Compound, Symmetry, Case, Functional, Remark, Result
Ba4 Ga2 O7, "P2₁/c, monoclinic", "vacancy on the barium sublattice, at (0.25, 0.55, 0.79) on a 4e lattice site", r2SCAN with HSE06 band edges, -, 300 K emission peak width (FWHM) for capture of a CBM electron by the -1 charge state 0.64 eV
In1 La3 O6, "Cmc2₁, orthorhombic", "vacancy on the oxygen sublattice, Wyckoff site 8b, x = 0.16, y = 0.01, z = 0.27", r2SCAN with HSE06 band edges, further charges may be stable, "PL FWHM (300 K, hole capture, initial charge +1) 0.54 eV"
Cd1 Se1 Te4 Zn4, "Imm2, orthorhombic", hydrogen interstitial, r2SCAN+rVV10 with HSE06 band edges, -, 300 K emission peak width (FWHM) for capture of a CBM electron by the 0 charge state 0.45 eV
Al1 Li3 N2, "Ia3̄, cubic", "carbon dopant on a nitrogen site, 24d site (0.22, 0, 0.25)", r2SCAN with HSE06 band edges, -, "PL FWHM (300 K, hole capture, initial charge -1) 0.54 eV"
spinel Mg₂SiO₄, -, aluminum dopant on a magnesium site, r2SCAN with HSE06 band edges, further charges may be stable, "PL FWHM (300 K, hole capture, initial charge 0) 1.08 eV"
P2 S6 Sr2, "P2₁/c, monoclinic", "bromine dopant on a sulfur site, at (0.36, 0.5, 0.26) on a 4e lattice site", r2SCAN with HSE06 band edges, -, 300 K emission peak width (FWHM) for capture of a CBM electron by the +1 charge state 0.61 eV
Al1 N1, -, antimony dopant on an aluminum site, r2SCAN with HSE06 band edges, -, "PL FWHM (300 K, hole capture, initial charge +1) 0.64 eV"
Ba2 Mg1 O7 Si2, "P4̄2₁m, tetragonal", "nitrogen dopant on an oxygen site, Wyckoff site 2c, atomic coordinates 0, 0.5, 0.86", r2SCAN with HSE06 band edges, -, 300 K emission peak width (FWHM) for capture of a CBM electron by the 0 charge state 0.74 eV
half-Heusler ZrCoBi, -, vacancy on the zirconium sublattice, r2SCAN with HSE06 band edges, further charges may be stable, 300 K emission peak width (FWHM) for capture of a CBM electron by the 0 charge state 0.21 eV
CrVO4-type InPO₄, "Cmcm, orthorhombic", magnesium dopant on an indium site, r2SCAN with HSE06 band edges, further charges may be stable, 300 K emission peak width (FWHM) for capture of a CBM electron by the 0 charge state 0.88 eV
mullite-type Bi₂Al₄O₉, -, "fluorine dopant on an oxygen site, 4g (0.14, 0.07, 0)", r2SCAN with HSE06 band edges, further charges may be stable, "PL FWHM (300 K, hole capture, initial charge 0) 0.64 eV"
ferroelectric orthorhombic ZrO₂, -, titanium dopant on a zirconium site, r2SCAN with HSE06 band edges, -, "PL FWHM (300 K, hole capture, initial charge -1) 0.64 eV"
anatase (TiO₂), -, silver interstitial, HSE, further charges may be stable, "PL FWHM (300 K, hole capture, initial charge +1) 0.64 eV"
O6 Pt1 Sr3 Zn1, "R3̄c, rhombohedral", lithium dopant on a strontium site, r2SCAN with HSE06 band edges, further charges may be stable, 300 K emission peak width (FWHM) for capture of a CBM electron by the 0 charge state 0.54 eV
2H delafossite CuInO₂, -, interstitial indium, r2SCAN with HSE06 band edges, further charges may be stable, 300 K emission peak width (FWHM) for capture of a CBM electron by the +2 charge state 0.30 eV
La3ZnAlS7, P63, "N on S's site, site 2b at 1/3 2/3 0.78", r2SCAN with HSE06 band edges, -, 300 K emission peak width (FWHM) for capture of a CBM electron by the 0 charge state 0.52 eV
Cu1 Lu1 S3 Sr1, "Cmcm, orthorhombic", zirconium dopant on a lutetium site, r2SCAN with HSE06 band edges, further charges may be stable, "PL FWHM (300 K, hole capture, initial charge 0) 0.34 eV"
InAlAs2, R3m, As on In's site, r2SCAN+rVV10 with HSE06 band edges, -, 300 K emission peak width (FWHM) for capture of a CBM electron by the +1 charge state 0.26 eV
4H-SiC, -, "molybdenum dopant on a silicon site, 2a (0, 0, 0)", HSE, -, 300 K emission peak width (FWHM) for capture of a CBM electron by the +1 charge state 0.44 eV
B1 Ca3 O3 Sb1, "P6₃/mmc, hexagonal", carbon dopant on an antimony site, r2SCAN with HSE06 band edges, -, 300 K emission peak width (FWHM) for capture of a CBM electron by the 0 charge state 0.47 eV
F1 Na5 O16 Pr4 Si4, "I4̄, tetragonal", "chlorine dopant on an oxygen site, 8g (0.11, 0.38, 0.03)", r2SCAN with HSE06 band edges, -, "PL FWHM (300 K, hole capture, initial charge -1) 0.82 eV"
Na1 O2 Pr1, "I4₁/amd, tetragonal", antisite sodium on the praseodymium sublattice, r2SCAN with HSE06 band edges, further charges may be stable, 300 K emission peak width (FWHM) for capture of a CBM electron by the -1 charge state 0.57 eV
Y4Zr3O12, P-1, "Mg on Y's site, site 2i at 0.3 0.13 0.61", r2SCAN with HSE06 band edges, further charges may be stable, 300 K emission peak width (FWHM) for capture of a CBM electron by the 0 charge state 0.70 eV
beta-Si₃N₄, "P6₃/m, hexagonal", gold interstitial, r2SCAN with HSE06 band edges, -, "PL FWHM (300 K, hole capture, initial charge 0) 0.65 eV"